r2SCAN+rVV10 run on glassy GeSe2, reaction Se-Se + HCl → Se-Cl + H-Se of one molecule with one Se-Se bond, at one 2.4 Å bond picked for a low transition state, with the attacked Se bonded to 1 Ge and 1 Se, and the leaving Se to 1 Ge and 1 Se at an angle of 94° to the bond, in the product (remark: a learned potential made the glass) finished: Bader charge of the attacked Se = -0.04 e, Bader charge of the leaving Se = -0.10 e, Bader charge of the molecule's Cl = -0.52 e, Bader charge of the transferred H = -0.06 e
ωB97M-V/SMD//B3LYP-D4 with no outer waters run on [Zr(C3H6NO3)(OH)3(H2O)] in aqueous solution, distorted octahedral, singlet, ligand bound by 1 amine N and 1 carboxyl O, protonated at alcohol O; ligand, in any protonation state: L-serinate finished: HOMO energy = -10.235 eV, LUMO energy (may be a diffuse state) = 0.674 eV, continuum solvation energy = -194.3 kJ/mol, dipole moment = 15.62 D
harmonic transition-state theory on r2SCAN+rVV10//rev-vdW-DF2 run on elementary step Ir(hfac)(CO)2* → Ir(CF3C(O)CC(CF3)O)(CO)2* + H* on Si-precovered Ir(111) (7.4 Si/nm²), 1.61 nm² cell, hfac: hexafluoroacetylacetonate (remark: the same calculation in rev-vdW-DF2 missed its lab check on clean surfaces' barriers; the surface itself rearranges; may be too fast, as any rise to the separated fragments isn't counted) finished: log10 of the forward rate constant in s⁻¹ (200 °C) = -6.8, log10 of the forward rate constant in s⁻¹ (300 °C) = -3.2, log10 of the forward rate constant in s⁻¹ (400 °C) = -0.6, log10 of the reaction probability per collision from the gas (300 °C) = 0.0
rev-vdW-DF2 run on Ru(tmm)(CO)3 adsorbed on Al-terminated RuAl(100) precovered with 14.9 Al per nm², 1.61 nm² cell, tmm: trimethylenemethane (remark: the surface itself rearranges; an adsorbed state may be short-lived; the layer is metastable) finished: net Bader charge on the adsorbate = -7.19 e, work function change on adsorption = 0.02 eV
PBEsol ΔSCF on r2SCAN+rVV10 geometries run on bare α-Al2O3(0001), Cl atom (bonded to Sn, and to Al of the surface) of intact adsorbed SnCl4, coverage 0.73 per nm² (remark: its lab check passed, but had no case like this; partly dissociated, with a bond stretched by over 18%; at best metastable, as a reacted form is lower) finished: core-level Cl 2p3/2 binding energy (from the vacuum level of the adsorbate-free surface, calibrated to one measured line) = 204.28 eV
r2SCAN+rVV10 run on tetragonal P42/nmc Hf0.5Zr0.5O2 with Al and V substituting 9.38% and 9.38% of the cations, respectively, fully relaxed Hf13Zr13Al3V3O64 supercell, one special quasi-random structure (remark: not checked against measurements; the tetragonal cell is distorted, and is tetragonal only on average) finished: mean optical permittivity = 4.97
r2SCAN+rVV10 run on hydroxylated wurtzite ZnO(10-10), with 3.0 terminal OH, 3.0 bridging OH and 3.0 H2O per nm², etch step *Zn + *OH + HF(g) + HF(g) → *Zn-F + HF(g) + H2O(g) (HF turning OH into H2O, with a second HF as the proton's relay), periodic slab with a lateral area of 1.34 nm² (remark: not checked against measurements; a barrierless path may exist; a higher saddle may lie on the way; the saddle covers only a later part of the step; the saddle covers only part of the step) finished: reverse barrier (from the adsorbed products) = 0.18 eV
harmonic transition-state theory on RPBE//rev-vdW-DF2 run on fragmentation of surface-bound SiH3CH3 into surface-bound CH3 and SiH3 on silicon-terminated NiSi2(111) with 15.6 predeposited silicon atoms per square nanometer, simulation cell of 1.15 nm² in the surface plane finished: log10 of the reaction probability per collision from the gas (300 °C) = -22.4
r2SCAN with HSE06 band edges run on ScAl7N8 in Cm, interstitial P, an ordered alloy (remark: a lower state may be missing; not converged with the cell's size; the host's gap may be too narrow) finished: transition level below conduction band (0/-1) = 1.96 eV
DFT (PBEsol) run on fluorinated rutile GeO2(110), with 5.6 terminal F and 5.6 bridging F per nm², band of the symmetric Ge-F stretch of F bonded to two Ge (6 modes per cell), lateral cell size 1.1 nm² (remark: such values missed their lab check in r2SCAN+rVV10) finished: harmonic wavenumber (intensity-weighted mean) = 519 cm-1
HSE06 on r2SCAN geometries run on single Rh impurity atom in amorphous BN with sp² bonding, q = +1, midgap Fermi level, mean over the most stable site in each supercell (remark: not checked against measurements; the glass is a bond-switching model; the guest binds to a flaw of the glass in some cells; the glass settled further in some cells) finished: solution energy (against a free Rh atom) = -3.39 eV
hybrid DFT (HSE06) run on Al-site Ti near the a-Al2O3/a-InGaZnO4 interface, distance to interface 2 = 0.5 Å, in a-Al2O3, O coordination number 4 (remark: one site in one model; shallow levels aren't counted) finished: stable charge across the gap of amorphous InGaZnO4 = 1 e
ωB97M-V//r2SCAN+rVV10 run on GaF3 (bulk) in R-3c, etch reaction GaF3(s) + 2 NMe3(g) → GaF3(NMe3)2(g) (remark: only r2SCAN+rVV10 has a lab check's verdict) finished: overall reaction energy per atom removed = -0.32 eV
DFT (r2SCAN) run on amorphous In-Zn oxide (In:Zn = 2:1), In atom (bonded to 6 O; 2.73 Å from the defect) at interstitial H (charge -1; as a hydroxyl; nearest metals In at 2.4 Å, In at 2.7 Å, In at 2.7 Å, In at 3.3 Å and In at 3.4 Å) (remark: not checked against measurements; a learned potential made the glass; it may ionize in a larger cell; metals trap two of the electrons, and in HSE06 such forms are almost never as stable as charge +1; without the cell's charged background, about 0.2 eV higher per unit of positive charge; with the core hole its sign may differ) finished: initial-state In 1s binding-energy shift (relative to its element's mean in the defect-free film) = 0.02 eV, initial-state In 1s binding-energy shift (relative to the same atom without the defect) = 0.24 eV
ωB97X-D3(BJ) run on the gas-phase reaction Hf(N(CH3)2)4 + C6H5OH → Hf(OC6H5)(N(CH3)2)3 + HN(CH3)2, second reactant: a molecular model of a phenolic hydroxyl; surface modeled: an oxidised carbon mask, or a resist finished: Hf-N distance (reacting bond in the first reactant) = 2.05 Å, Hf-N Mayer bond order (reacting bond in the first reactant) = 1.04, Hirshfeld charge on the Hf in the first reactant = 0.70 e, H-O distance (reacting bond in the second reactant) = 0.96 Å, H-O Mayer bond order (reacting bond in the second reactant) = 0.96
DFT (r2SCAN) run on LiF in Fm-3m, (211) surface, 15.5 Å slab, relaxed in the 1×1 cell, cut between atomic planes 0.81 Å apart, with Li and F outermost on both sides (remark: the clean faces are a reconstruction, which may need heat to form; may be a surface state) finished: depth of the highest filled level below the vacuum level = 6.49 eV
DFT (r2SCAN) run on amorphous In-Ga-Zn oxide (In:Ga:Zn = 4:1:1), O atom (bonded to 2 In and 1 Zn; to 3 In and 1 Zn without the defect; 3.88 Å from the defect) at interstitial H (charge -1; as a hydroxyl; nearest metals Zn at 2.4 Å, In at 2.6 Å, In at 2.7 Å, In at 3.0 Å and In at 3.3 Å) (remark: not checked against measurements; a learned potential made the glass; metals trap two of the electrons, and in HSE06 such forms are almost never as stable as charge +1; includes a lasting rearrangement of the glass; without the cell's charged background, about 0.2 eV higher per unit of positive charge; with the core hole its sign may differ) finished: initial-state O 1s binding-energy shift (relative to its element's mean in the defect-free film) = -0.37 eV, initial-state O 1s binding-energy shift (relative to the same atom without the defect) = -0.09 eV
r2SCAN ΔSCF on r2SCAN+rVV10 geometries run on β-Si3N4(0001) surface with 6.0 NH2 and 6.0 NH groups per nm², C atom (in C6H18N3Zr; bonded to 3 H and N; one of 6 alike) of the adsorbed product of the step N-H* + Zr(NMe2)4 → N-Zr(NMe2)3* + HNMe2, areal coverage of 0.67 per square nanometer (remark: not checked against measurements; the product may have lower forms) finished: core-level C 1s binding-energy shift (relative to C bonded to 3 H and N in gaseous Zr(NMe2)4, a mean over 8 such atoms) = -1.72 eV, initial-state part of the C 1s shift (relative to C bonded to 3 H and N in gaseous Zr(NMe2)4, a mean over 8 such atoms) = -0.88 eV, final-state (screening) part of the C 1s shift (relative to C bonded to 3 H and N in gaseous Zr(NMe2)4, a mean over 8 such atoms) = -0.84 eV
ωB97M-V/SMD//B3LYP-D4 run on Si–H bond of Si(GeH3)3–H, a SiGe cluster model, cleaved by acid hydrolysis with H3O⁺ in water, direct mechanism with no adduct intermediate, 3 additional explicit waters, etchant concentration 1 mol/L (remark: this method missed its lab check; probably too high, as the hydronium must stay beside the bond) finished: electronic energy of the reactant complex relative to the separated reactants = -29.2 kJ/mol, electronic energy of the transition state relative to the separated reactants (Si-O forms, Si-H breaks and 3 H transfers) = 85.5 kJ/mol, electronic energy of the product complex relative to the separated reactants = -40.5 kJ/mol
DFT (r2SCAN) run on Mg solute at the (10-13)[1-210] STGB in hcp Ru, substitutional at Ru site, 2.25 solute atoms/nm² finished: shortest Mg-Ru distance = 2.70 Å, Bader charge of the Mg solute = 1.60 e, expansion normal to the boundary, relative to the clean one = 0.05 Å
optB88-vdW//rev-vdW-DF2 run on Si3H8* → SiH3SiHSiH3* + H* on Cl-precovered, Si-terminated tetragonal MoSi2(112) (8.1 Cl/nm²), simulation cell of 1.24 nm² in the surface plane (remark: the same calculation in rev-vdW-DF2 missed its lab check on clean surfaces' barriers; the layer has a lower arrangement that the search missed; the surface itself rearranges; the layer rearranges into a higher form than its reference, and a lower one may exist; may include a further rebuilding of the surface) finished: energy of the transition state relative to the gas-phase reactant = 1.34 eV, energy of the transition state less that on the clean surface, both relative to the gas = 1.53 eV
HSE06 on r2SCAN geometries run on amorphous Ga-Zn mixed oxide with a molar Ga-to-Zn ratio of 1:1, Zn atom (bonded to 4 O at 1.90 to 2.04 Å) (the lower in coupling of 2 such), quenched structure 8, no defects (remark: such values missed their lab check; a learned potential made the glass) finished: quadrupole coupling C_Q of ⁶⁷Zn = -22.8 MHz
DD-RSH-CAM run on InAl3P4 in P-43m, Sn on Al's site, an ordered alloy (remark: this method missed its lab check on levels) finished: emission width at 300 K (hole capture at charge 0) = 0.26 eV
DD-PBE0 on HSE06 geometries run on wurtzite gallium mononitride, interstitial Au atom, charge +2, spin 1/2, about Cs symmetry, nucleus: Au with 2 N at 1.90 to 2.08 Å and 2 Ga at 2.33 to 2.42 Å, part of the defect, 1.9 Å from the atom with the most spin (remark: transition-metal guests' couplings missed their lab check; the orbital term is left out, and may be large) finished: isotropic ¹⁹⁷Au hyperfine coupling a = -63.1 MHz, axial ¹⁹⁷Au hyperfine coupling b (A∥ = a + 2b) = -5.72 MHz
r2SCAN+rVV10 run on Sc,Mo-codoped polar orthorhombic HfO2 (Pca2₁) with 12.5% Sc and 6.25% Mo on the cation sites, fully relaxed Hf26Sc4Mo2O64 supercell, one special quasi-random structure (remark: not checked against measurements) finished: mean optical permittivity = 4.97
rev-vdW-DF2 run on the reaction Co(acac)3* → Co(CH3C(O)CHC(CH2)O)(acac)2* + H* on Co/Si-terminated CoSi(100) precovered with 20.5 Co per nm², 1.56 nm² cell, acac: acetylacetonate finished: C-H distance in the transition state (breaking bond) = 1.48 Å, magnitude of the transition state's imaginary frequency (rigid slab) = 792 cm-1, net Bader charge on the adsorbate in the transition state = -1.42 e, zero-point correction to the forward barrier = -0.10 eV
DFT (r2SCAN) run on vacancy-trapped H atom on an O site in amorphous In–Ga–Sn–Zn–O, In:Ga:Sn:Zn = 2:1:1:2, per-site values, averaged (remark: a learned potential made the glass; not checked against measurements) finished: reaction energy per H of filling the vacancy from H2 gas (negative if favourable) (charge 0 when empty and +1 when filled, Fermi level at the conduction band minimum) = -0.67 eV, reaction energy per H of filling the vacancy from H2 gas (negative if favourable) (charge +2 when empty and +1 when filled, Fermi level at the conduction band minimum) = 0.07 eV
DFT (r2SCAN) run on Ge vacancy near the SiO2/strained Si0.5Ge0.5(001) interface (in-plane lattice parameter of Si), 3.3 Å into Si0.5Ge0.5 from interface 2, 2 Ge/2 Si-bonded site, EF at VBM(Si0.5Ge0.5), Ge reservoir (remark: one site in one model; not converged with the cell's size; not checked against measurements) finished: formation energy (charge +1) = 3.68 eV
DFT (PBEsol) run on bare Cu(111), band of the symmetric Si-C stretch of CH3 bonded to Si (one mode per cell) at the reacting site after the step SiMe3(NMe2) → SiMe3* + NMe2*, 0.9 nm² cell (remark: the product may have lower forms) finished: mean length of the stretching bonds = 1.898 Å
r2SCAN (VASP) run on Al in Fm-3m, interstitial B at the coherent twin boundary on (111) (remark: not checked against measurements) finished: segregation energy (on the lowest site in the fault, negative if bound) = -0.240 eV
ωB97M-V//r2SCAN+rVV10 run on hydroxylated monoclinic HfO2(-111) with 2.3×10¹⁴ cm⁻² terminal and 2.3×10¹⁴ cm⁻² bridging OH groups, reaction O-H* + Ga(NMe2)3 → O-Ga(NMe2)2* + HNMe2 (first ligand exchange), 1.31 nm² slab cell (remark: not checked against measurements; the reference surface relaxed to a lower form; the surface rearranged as it relaxed) finished: adsorption energy before reaction (negative if bound) = -3.35 eV, reaction energy (from the separated reactants to the separated products) = -2.93 eV, reaction energy (from the separated reactants to the adsorbed products, before desorption) = -3.80 eV, desorption energy of the gaseous product = 0.87 eV
LAK on r2SCAN geometries run on a-In–Ga–Zn–O with cation ratio In:Ga:Zn = 3:2:1, hydroxyl's O at interstitial H (charge -1; with two electrons trapped on metals) (remark: such values missed their lab check; a learned potential made the glass; most sites may ionize in a larger cell; some sites aren't minima in HSE06; some sites include a lasting rearrangement of the glass; most sites are probably less stable than at charge +1) finished: size of the quadrupole coupling C_Q of ¹⁷O (mean over the 3 sites where it's bonded to 3 In) = 5.78 MHz, size of the quadrupole coupling C_Q of ¹⁷O (mean over the 6 sites where it's bonded to 1 In and 1 Ga) = 6.17 MHz, size of the quadrupole coupling C_Q of ¹⁷O (mean over the 3 sites where it's bonded to 1 In, 1 Ga and 1 Zn) = 5.71 MHz